Computed values

With LDA, we obtain for ZrSSe (Se/Zr/S, bottom to top) atop monolayer HfSe<sub>2</sub>, AbC BaC stacking (stacking written from the bottom layer up, anion sites capitalized, lattice mismatch fully accommodated by strain) (remark: not checked against measurements) a valence band maximum relative to the vacuum above of -5.631 eV and a conduction band minimum relative to the vacuum above of -5.405 eV.

With r2SCAN+rVV10, we obtain for the reaction Si-O + H2S → Si-SH + H-O of one molecule with one Si-O bond in amorphous La2Si2O7 (lowest found in a search over such bonds) (remark: this method missed its lab check on reaction energies; a learned potential made the glass; the search is unsure in glasses with a metal; the attacked bond doesn't fully break) a reaction energy (from the free gas and the empty glass, negative if favourable) of 0.59 eV.

With a mean-field microkinetic model on rev-vdW-DF2 (worse than guessing on published processes), we obtain for thermal Cu ALD on Cu(111) using Cu(P(CH<sub>3</sub>)<sub>3</sub>)(acac) followed by (CH<sub>3</sub>)<sub>3</sub>CNH<sub>2</sub> (doses: 10 Pa for 2 s then 100 Pa for 10 s, with 5 s purges, acac: acetylacetonate) (remark: this model missed its lab check; the model has no sink for the precursor's carbon, so any that stays limits growth; no growth of Cu, with solid C favoured; that may be false, as this functional puts deposition too far uphill; a gap in growth may be false, as a full layer can jam in the model) a net Cu growth per cycle (300 °C) of 0.018 atoms/nm² and a net Cu growth per cycle (400 °C) of 0.00 atoms/nm².

Calculations on the Na-S pair (NaZn–SO) in wurtzite zinc oxide in P6<sub>3</sub>mc, #186 (charge 0, spin 1/2, about C3v symmetry, nucleus: Zn with 4 O at 1.96 to 1.98 Å, 4.58 Å from the atom with the most spin, mean of 6 alike) with HSE06 (remark: this charge is never the stable one; the isotropic part lacks core polarization) yield an isotropic ⁶⁷Zn hyperfine coupling a of -2.27 MHz and an axial ⁶⁷Zn hyperfine coupling b (A∥ = a + 2b) of 0.27 MHz.

With TASK on r2SCAN geometries, we obtain for AlAs (F-43m) with S on 6.25% of the As sites (1.4×10²¹ cm⁻³) (periodic array of neutral dopants, at the undoped r2SCAN lattice, no spin-orbit coupling) (remark: not checked against measurements) a number of free electrons per dopant of 1.

With r²SCAN, we obtain for HfSi2 in Cmcm (C49 structure, axes c < a < b, in tension along [100], other stresses relaxed) a distance between the Si-Si neighbours that the load stretches most (at 0% tensile strain) of 2.580 Å, a distance between the Si-Si neighbours that the load stretches most (at 1% tensile strain) of 2.590 Å, a distance between the Si-Si neighbours that the load stretches most (at 2.5% tensile strain) of 2.605 Å, a distance between the Si-Si neighbours that the load stretches most (at 5% tensile strain) of 2.630 Å, a distance between the Si-Si neighbours that the load stretches most (at 7.5% tensile strain) of 2.657 Å and a distance between the Si-Si neighbours that the load stretches most (at 10% tensile strain) of 2.683 Å.

With RPBE, we obtain for a single In adatom on bare θ-TaN(0001), ending in Ta (remark: the same calculation in r2SCAN+rVV10 missed its lab check on barriers) a hopping diffusion barrier in the easiest direction of 0.067 eV.

Calculations on Al on C's site in 4H-SiC in P63mc (on the quasi-cubic site of C, net spin 1 μB at charge +2 and 2 μB at charge +1, in a metastable form at charge +1) with HSE06 (remark: the same atoms are lower as another defect; the spin is unsure; a lower electronic state was found; such values missed their lab check) yield a relaxation energy (charge +2, from the geometry of charge +1) of 0.70 eV, a Huang Rhys factor (charge +2, from the geometry of charge +1) of 18, an effective phonon energy (charge +2, along the +2/+1 configuration coordinate) of 35 meV, a relaxation energy (charge +1, from the geometry of charge +2) of 1.05 eV, a Huang Rhys factor (charge +1, from the geometry of charge +2) of 36 and an effective phonon energy (charge +1, along the +2/+1 configuration coordinate) of 27 meV.

Calculations on S on C's site next to a vacancy of C in C in Fd-3m (in its lowest form at each charge) with r²SCAN yield a relaxation volume (charge 0) of 1.4 Å³, a slope of the formation energy with tensile biaxial strain in the (001) plane (charge 0) of -69 meV/%, a slope of the formation energy with tensile strain under uniaxial stress along [110] (charge 0, minimum over orientations) of -196 meV/% and a slope of the formation energy with tensile strain under uniaxial stress along [110] (charge 0, maximum over orientations) of 128 meV/%.

Calculations on a C interstitial (C<sub>i</sub>) in bixbyite indium oxide (defect charge +4, concentration 1e20 cm⁻³, carrier-phonon scattering not included) with r2SCAN + T-matrix and Boltzmann transport (remark: this method missed its lab check on dopants that give free carriers; the defect's scattering is probably a little low) yield a reduction of the lattice thermal conductivity at 300 K of 35 % and an added thermal resistivity at 300 K of 41 m K/kW.

With harmonic transition-state theory on optB88-vdW//rev-vdW-DF2, we obtain for the reaction Rh(CH2CHCHCH2)(Cp)* → Rh(Cp)* + CH2CHCHCH2* on Rh(111) precovered with 12.7 H per nm² (1.57 nm² cell) (remark: the same calculation in rev-vdW-DF2 missed its lab check on clean surfaces' barriers; no saddle was found on the path; may be too fast, as any rise to the separated fragments isn't counted) a log10 of the reaction probability per collision from the gas (300 °C, if the layer doesn't block it) of 0.0.

Calculations on Ni(EtCp) adsorbed on Al-terminated NiAl(100) with rev-vdW-DF2 yield a net Bader charge on the adsorbate of -1.44 e, a work function change on adsorption (one adsorbate per 1.0 nm²) of -0.66 eV and a highest harmonic wavenumber of the adsorbate of 3140 cm-1.

Calculations on the decomposition of Co(CH<sub>2</sub>CHCH<sub>2</sub>)(CO)<sub>3</sub>* to Co(CH<sub>2</sub>CHCH<sub>2</sub>)(CO)<sub>2</sub>* + CO* on the (100) face of CoSi terminated by both cobalt and silicon and carrying 20.5 Co adatoms per square nanometer (in-plane cell area 1.56 nm²) with RPBE//rev-vdW-DF2 (remark: may include the slab's own magnetism; the barrier may be far too high, as the top wasn't joined to the reactant; no saddle, as the path falls straight to the products) yield an energy of the proposed path's top relative to the gas-phase reactant of -1.20 eV.

With r2SCAN+rVV10, we obtain for one N2 molecule in MgAl<sub>2</sub>O<sub>4</sub> in the amorphous state (static structure, most stable location in one simulation box, center-to-nearest-atom distance in undisturbed glass: 2.54 Å, shortest contact: N···Mg 2.45 Å) (remark: a learned potential made the glass) a harmonic wavenumber of the guest with the glass held still (highest mode) of 2480 cm-1, a harmonic wavenumber of the guest with the glass held still (2nd highest mode) of 280 cm-1, a harmonic wavenumber of the guest with the glass held still (3rd highest mode) of 260 cm-1, a harmonic wavenumber of the guest with the glass held still (4th highest mode) of 240 cm-1, a harmonic wavenumber of the guest with the glass held still (5th highest mode) of 190 cm-1 and a harmonic wavenumber of the guest with the glass held still (6th highest mode) of 180 cm-1.

Calculations on N replacing O near the interface of an amorphous HfO<sub>2</sub> layer on amorphous InGaZn<sub>4</sub>O<sub>7</sub> (a-InGaZn<sub>4</sub>O<sub>7</sub> side, 4.0 Å from interface 2, local coordination 1 Ga + 2 Zn) with TASK (remark: one site in one model; a metastable level in HSE06; the glass itself may hold the carrier; includes a wider rearrangement of the stack; not converged with the cell's size; the same calculation in HSE06 missed its lab check) yield a transition level above valence band of amorphous InGaZn4O7 (+4/+3) of 0.18 eV.

Calculations on gaseous PdCp(allyl) (name: (allyl)(cyclopentadienyl)palladium) with binary-encounter-Bethe (BEB) theory on G0W0 levels//ωB97X-D3(BJ) (remark: not checked against measurements) yield a peak total electron-impact ionization cross section of 27.9 Å² and an electron energy at the peak of the ionization cross section of 72 eV.

Calculations on HCOOH adsorbed on Ir(211) precovered with 1.6 hfac per nm² (1.82 nm² cell, hfac: hexafluoroacetylacetonate) with rev-vdW-DF2 (remark: this method missed its lab check on clean surfaces) yield an adsorption energy (negative if bound) of -1.45 eV.

Calculations on an N atom (in NH; bonded to H, and to 3 Al of the surface) of the adsorbed product of the step NH2* → NH* + H* (earlier: NH2 is adsorbed alone) on uncovered (111) face of aluminum (0.91 nm⁻² coverage) with PBEsol ΔSCF on r2SCAN+rVV10 geometries (remark: its lab check passed, but had no case like this; the product may have lower forms) yield a core-level N 1s binding energy (from the Fermi level, calibrated to one measured line) of 397.65 eV.

With r²SCAN, we obtain for a K atom occupying a Hf lattice site (KHf) in hafnium diboride (HfB<sub>2</sub>) in P6/mmm, #191 (chemical potentials bounded by the elemental phases or spontaneous vacancy formation, competing compounds not considered) (remark: not checked against measurements; may not be converged with the cell's size) a solution energy (Hf-rich, K from bulk K) of 7.26 eV and a solution energy (B-rich, K from bulk K) of 4.05 eV.

With RPBE on r2SCAN geometries, we obtain for Au diffusion by exchange with a vacancy in tantalum hemicarbide (Ta<sub>2</sub>C) in P-3m1, #164 (substitutional on the Ta site, paired with V_Ta) (remark: not checked against measurements) a solute-vacancy binding energy (positive if they attract) of 1.06 eV.

With PBE0-D3(BJ)//ωB97X-D3(BJ), we obtain for an intermediate of the gas-phase ligand exchange Rh(MeCp)(chd) + Al(CH3)3 → Rh(CH3)(chd) + Al(MeCp)(CH3)2 (singlet, with both the old and the new bonds; chd: 1,3-cyclohexadiene) (remark: not checked against measurements) an enthalpy at 298 K relative to the separated reactants of 21.9 kJ/mol.

With r²SCAN, we obtain for the (010) facet of dimolybdenum carbide (Mo<sub>2</sub>C) in Pbcn, #60 (ζ-Fe2N-type structure, axes a < c < b, 18.2 Å slab, relaxed in the 1×1 cell, cut between atomic planes 1.54 Å apart, with Mo and C outermost on both sides, for the Mo atom 0.30 Å below the outermost atom) (remark: r2SCAN probably overstates the clean faces' magnetism) an outward displacement from the bulk site of -0.24 Å, a lateral displacement from the bulk site of 0.17 Å, a Bader charge of 0.62 e and a shortest Mo-C distance of 2.031 Å.

Calculations on a Sc atom occupying a Hf lattice site (ScHf) in ordered Hf<sub>0.5</sub>Zr<sub>0.5</sub>O<sub>2</sub> in Pc, #7 (polar orthorhombic phase, Hf and Zr in alternate (001) planes, charge +1, spin 1, about C1 symmetry, nucleus: Hf with 7 O at 2.02 to 2.25 Å, 2.25 Å from the atom with the most spin) with PBEsol on HSE06 geometries (remark: a lower, rearranged state exists; the isotropic part lacks core polarization) yield an isotropic ¹⁷⁷Hf hyperfine coupling a of -6.66 MHz and an axial ¹⁷⁷Hf hyperfine coupling b (A∥ = a + 2b) of 0.22 MHz.

With r²SCAN, we obtain for Mn_Al at the As core of the 30° Shockley partial dislocation in aluminum arsenide (AlAs) in F-43m, #216 (Burgers vector 1/6⟨112⟩, line along ⟨110⟩, glide plane (111), core structure: glide set, with its core atoms paired along the line, one defect per 16.1 Å of line) (remark: not checked against measurements) a transition level above the bulk valence band (+1/0, in the bulk) of 0.06 eV and a transition level above the bulk valence band (0/-1, in the bulk) of 0.38 eV.